Simulation summary

| compound | symmetry | theory | mean atomic volume [A^3/atom] |
|---|---|---|---|
| ErTiC$_4$ | Pmmm | PET-OMat-S (machine-learned potential) | 9 |